First-principles data

r2SCAN+rVV10 run on Tl3InGa2I6 (C2/m) finished: Ga–I nearest-neighbor distance = 3.25 angstrom, In–I nearest-neighbor distance = 3.39 angstrom, Tl–I nearest-neighbor distance = 3.42 angstrom
r²SCAN run on Cs3Na2YF9 (P-3m1, no. 164) finished: Y–F nearest-neighbor distance = 2.17 angstrom, Na–F nearest-neighbor distance = 2.26 angstrom, Cs–F nearest-neighbor distance = 3.13 angstrom
r²SCAN run on Li3AlBi2 (Ibam, no. 72) finished: Al–Bi nearest-neighbor distance = 2.80 angstrom, Li–Bi nearest-neighbor distance = 2.88 angstrom
r²SCAN run on BaAgAuF6 (C2, no. 5) finished: Au–F nearest-neighbor distance = 1.93 angstrom, Ag–F nearest-neighbor distance = 2.15 angstrom, Ba–F nearest-neighbor distance = 2.69 angstrom
r²SCAN run on Sr3MoN4 (Pmn21) finished: Mo–N nearest-neighbor distance = 1.83 angstrom, Sr–N nearest-neighbor distance = 2.39 angstrom
r²SCAN run on HfNbAg (P4/nmm) finished: nearest-neighbour Ag–Ag distance = 2.84 angstrom, nearest-neighbour Nb–Nb distance = 2.84 angstrom, Hf–Ag nearest-neighbor distance = 2.92 angstrom
r²SCAN run on AgAu5Zn8 (I-4, no. 82) finished: Ag–Zn nearest-neighbor distance = 2.61 angstrom, Au–Zn nearest-neighbor distance = 2.62 angstrom
r²SCAN run on CaPdAl2 (Pnma) finished: Pd–Al nearest-neighbor distance = 2.54 angstrom, Ca–Pd nearest-neighbor distance = 2.91 angstrom
r2SCAN+rVV10 run on C2H6P2S6 (P21/c, no. 14) finished: C–H nearest-neighbor distance = 1.09 angstrom, C–S nearest-neighbor distance = 1.81 angstrom, P–S nearest-neighbor distance = 1.94 angstrom
r2SCAN+rVV10 run on Fr2CuAmBr6 (Fm-3m, no. 225) finished: Cu–Br nearest-neighbor distance = 2.64 angstrom, Am–Br nearest-neighbor distance = 2.87 angstrom, Fr–Br nearest-neighbor distance = 3.90 angstrom
r²SCAN run on Ba2Ag3Zn (Fmmm) finished: Ag–Zn nearest-neighbor distance = 2.67 angstrom, Ba–Ag nearest-neighbor distance = 3.52 angstrom
r2SCAN+rVV10 run on FrKTe5 (Cm, no. 8) finished: nearest-neighbour Te–Te distance = 2.79 angstrom, K–Te nearest-neighbor distance = 3.74 angstrom, Fr–Te nearest-neighbor distance = 3.79 angstrom
r²SCAN run on Ba2AlSn2F11 (P32, no. 145) finished: Al–F nearest-neighbor distance = 1.77 angstrom, Sn–F nearest-neighbor distance = 2.07 angstrom, Ba–F nearest-neighbor distance = 2.58 angstrom
r2SCAN+rVV10 run on KNbOCl4 (C2, no. 5) finished: Nb–O nearest-neighbor distance = 1.76 angstrom, Nb–Cl nearest-neighbor distance = 2.39 angstrom, K–Cl nearest-neighbor distance = 3.16 angstrom
r²SCAN run on Na4UHf3S8 (R-3m, no. 166) finished: Hf–S nearest-neighbor distance = 2.60 angstrom, U–S nearest-neighbor distance = 2.73 angstrom, Na–S nearest-neighbor distance = 2.75 angstrom
r2SCAN+rVV10 run on Mn2CrTe6 (P-31m, no. 162) finished: Mn–Te nearest-neighbor distance = 2.70 angstrom, Cr–Te nearest-neighbor distance = 2.71 angstrom
r²SCAN run on CeNiSnH (Pnma, no. 62) finished: Ni–H nearest-neighbor distance = 1.58 angstrom, Ce–H nearest-neighbor distance = 2.32 angstrom, Ni–Sn nearest-neighbor distance = 2.66 angstrom
r2SCAN+rVV10 run on K3Fe2Se4 (Pnma, no. 62) finished: Fe–Se nearest-neighbor distance = 2.41 angstrom, K–Se nearest-neighbor distance = 3.19 angstrom
r²SCAN run on Sc4Rh5Zn (P4/mmm, no. 123) finished: Rh–Zn nearest-neighbor distance = 2.66 angstrom, Sc–Rh nearest-neighbor distance = 2.72 angstrom
r²SCAN run on ordered Mg0.5Zn0.5Ru (P4mm, no. 99) finished: nearest-neighbour Ru–Ru distance = 2.58 angstrom, Ru–Zn nearest-neighbor distance = 2.61 angstrom, Mg–Ru nearest-neighbor distance = 2.72 angstrom
r²SCAN run on Mg2PtGaO6 (R3, no. 146) finished: Ga–O nearest-neighbor distance = 1.93 angstrom, Pt–O nearest-neighbor distance = 1.98 angstrom, Mg–O nearest-neighbor distance = 2.01 angstrom
r²SCAN run on ordered Ba0.25Ca0.75Zn (P4/mmm, no. 123) finished: Ca–Zn nearest-neighbor distance = 3.16 angstrom, Ba–Zn nearest-neighbor distance = 3.39 angstrom
r²SCAN run on LaSi5 (C2/m) finished: nearest-neighbour Si–Si distance = 2.33 angstrom, La–Si nearest-neighbor distance = 3.11 angstrom
r2SCAN+rVV10 run on RbCeCdSe3 (Cmcm, no. 63) finished: Cd–Se nearest-neighbor distance = 2.60 angstrom, Ce–Se nearest-neighbor distance = 2.99 angstrom, Rb–Se nearest-neighbor distance = 3.45 angstrom
r²SCAN run on GdPaMn4Si4 (P4/mmm, no. 123) finished: nearest-neighbour Si–Si distance = 2.36 angstrom, Mn–Si nearest-neighbor distance = 2.45 angstrom, Pa–Si nearest-neighbor distance = 3.04 angstrom, Gd–Si nearest-neighbor distance = 3.06 angstrom
r2SCAN+rVV10 run on SrCaAg2Bi2 (P-3m1, no. 164) finished: Ag–Bi nearest-neighbor distance = 2.82 angstrom, Ca–Ag nearest-neighbor distance = 3.26 angstrom, Sr–Bi nearest-neighbor distance = 3.49 angstrom
r2SCAN+rVV10 run on C7H13CoN12 (P-1, no. 2) finished: N–H nearest-neighbor distance = 1.02 angstrom, C–H nearest-neighbor distance = 1.08 angstrom, nearest-neighbour N–N distance = 1.15 angstrom, C–N nearest-neighbor distance = 1.34 angstrom, Co–N nearest-neighbor distance = 1.94 angstrom
r²SCAN run on Sr2CeYCu2RuO10 (I4mm, no. 107) finished: Cu–O nearest-neighbor distance = 1.92 angstrom, Ru–O nearest-neighbor distance = 1.92 angstrom, Ce–O nearest-neighbor distance = 2.27 angstrom, Y–O nearest-neighbor distance = 2.33 angstrom, Sr–O nearest-neighbor distance = 2.72 angstrom
r2SCAN+rVV10 run on Ba3GdScS6 (R-3c) finished: Sc–S nearest-neighbor distance = 2.59 angstrom, Gd–S nearest-neighbor distance = 2.78 angstrom, Ba–S nearest-neighbor distance = 3.15 angstrom
r²SCAN run on BaIr4Si4 (I4/m, no. 87) finished: Ir–Si nearest-neighbor distance = 2.34 angstrom, Ba–Si nearest-neighbor distance = 3.51 angstrom
r2SCAN+rVV10 run on CsK2OI (P4/mmm, no. 123) finished: K–O nearest-neighbor distance = 2.68 angstrom, Cs–O nearest-neighbor distance = 2.87 angstrom, Cs–I nearest-neighbor distance = 3.78 angstrom
r2SCAN+U run on Ra2MnGe2O7 (P-421m) finished: Ge–O nearest-neighbor distance = 1.73 angstrom, Mn–O nearest-neighbor distance = 2.06 angstrom, Ra–O nearest-neighbor distance = 2.76 angstrom